First-principles data

Formula  Space group  Case  Theory  Remark  Computed band gap E<sub>g</sub> [eV]
Li4SrSe2I2  P4/mmm  +2% uniaxial strain along [110], other dimensions held  mBJ  -  2.99
CrAsS4  -  sheet, +2.25% biaxial strain in its plane  SCAN  not the ground state  0.83